DFT results

We ran ωB97M-V/SMD//B3LYP-D4 on the intermediate in the aqueous cleavage of the Si-C bond of Si(OSiH3)2(OH)-CH3 (a cluster model of a low-k organosilicate) by water (helped by ethylenediamine) (3 further explicit waters, etchant at 1 mol/L, associative path; at this point: adduct) and found that its Wiberg bond index of the Si–C bond to the leaving group is 0.76, its IAO net charge q(Si) of the central atom is 1.75 e and its leaving-carbon IAO charge is -0.92 e. When the second transition state in the aqueous oxidation of the Si-C bond of Si(OH)2F-CH2SiH3 (a cluster model of SiC or SiCO) by H2O2 with F⁻ (3 further explicit waters, etchant at 1 mol/L, its parts already together, multistep oxidation; at this point: C-O forms, Si-C breaks, O-O breaks and H transfer) is calculated with ωB97M-V/SMD//B3LYP-D4 (remark: probably too high, as this functional overestimates saddles with a long O-O bond), the Wiberg bond index of the Si–C bond to the leaving group is 0.45, the IAO net charge q(Si) of the central atom is 1.87 e and the leaving-carbon IAO charge is -1.00 e. We ran ωB97M-V/SMD//B3LYP-D4 on the first transition state in the aqueous cleavage of the Si-C bond of Si(OH)2F-CH2SiH3 (a cluster model of SiC or SiCO) by NH2O⁻ (3 further explicit waters, etchant at 1 mol/L, associative path; at this point: Si-O forms and 2 H transfers) and found that its Wiberg bond index of the Si–C bond to the leaving group is 0.76, its IAO net charge q(Si) of the central atom is 1.81 e, its leaving-carbon IAO charge is -1.11 e and its Wiberg index of the developing Si···O bond is 0.30. When the intermediate in the aqueous cleavage of the Si-C bond of Si(OH)3-CH2SiH3 (a cluster model of SiC or SiCO) by water (6 further explicit waters, in pure water, associative path; at this point: adduct) is calculated with ωB97M-V/SMD//B3LYP-D4, the Wiberg bond index of the Si–C bond to the leaving group is 0.76, the IAO net charge q(Si) of the central atom is 1.78 e and the leaving-carbon IAO charge is -1.11 e. When the second transition state in the aqueous cleavage of the Si-C bond of SiH-CH2 at a corner of the cage Si4(CH2)6, whose other corners bear H (a cluster model of SiC) by F⁻ (3 further explicit waters, etchant at 1 mol/L, associative path; at this point: Si-C breaks and 2 H transfers) is calculated with ωB97M-V/SMD//B3LYP-D4, the Wiberg bond index of the Si–C bond to the leaving group is 0.12, the IAO net charge q(Si) of the central atom is 1.42 e and the leaving-carbon IAO charge is -1.20 e.